DFT results

At the rev-vdW-DF2 level, a 2D sheet of CdI2-type MgCl₂ (2 monolayers) shows a direction-averaged hole mass m_h (harmonic mean) of 5.080 m_0.
At the GGA-PBE level, WMoO6 (Pm) (remark: doubtful) shows a direction-averaged hole mass m_h (harmonic mean) of 1.763 m_0.
According to GGA-PBE, CdCO₃ (Pnma, no. 62) (remark: doubtful) has a direction-averaged hole mass m_h (harmonic mean) of 3.320 m_0.
According to PBEsol+D3(BJ), 4H-PbI₂ has a direction-averaged hole mass m_h (harmonic mean) of 0.851 m_0.